Calculated properties

adsorbed H2S on hydroxylated alpha-Al2O3(0001), 15.3 bridging OH/nm², coverage 0.73 per nm², intact | r²SCAN+rVV10 | E_def(surface) 0.03 eV | molecular deformation energy on adsorption 0.02 eV | E_int between the deformed adsorbate and surface -0.49 eV | nonlocal correlation contribution to the adsorption energy (dispersion) -0.13 eV | zero-point energy change upon adsorption (ΔZPE) 0.06 eV | maximum adsorbate vibrational wavenumber (harmonic approximation) 2693 cm^-1
reaction RuCp2(g) + 2 HCHO(g) → Ru(s) + 5 C2H2(g) + 2 CO(g) + 2 H2(g) | rev-vdW-DF2 (remark: this method missed its lab check, putting depositions too far uphill) | ZPE-uncorrected reaction energy (electronic energies only) 11.38 eV | reaction free energy ΔG(T = 200 °C, pi = 1 bar for each gas) 6.02 eV | reaction free energy ΔG(T = 300 °C, pi = 1 bar for each gas) 5.07 eV | reaction free energy ΔG(T = 400 °C, pi = 1 bar for each gas) 4.10 eV
non-crystalline Ta2O5 carrying 4.7 OH per nm² of surface, Cl atom (in Cl2HHfO; bonded to Hf; accepting an H bond from O; one of 2 alike) of the adsorbed product of the step O-HfCl3* + H2O → O-HfCl2(OH)* + HCl (earlier: HfCl4 binds at O-H and loses Cl as HCl), coverage 0.79 per nm² | HSE06 ΔSCF on r²SCAN+rVV10 geometries (remark: not checked against measurements; one small patch, and a learned potential made the glass; the surface is metastable, as it has a lower form; the product may have lower forms) | Cl 2p3/2 binding energy shift relative to Cl bonded to Hf in gas-phase HfCl4 -3.06 eV
adlayer of MoCp on Si-terminated hexagonal MoSi2(10-11), 1.07 nm² cell | optB88-vdW//rev-vdW-DF2 (remark: not checked against measurements; the surface itself rearranges) | mean formation energy per adsorbate at 4.7 per nm², against Mo(s), CH4(g) and H2(g) 5.15 eV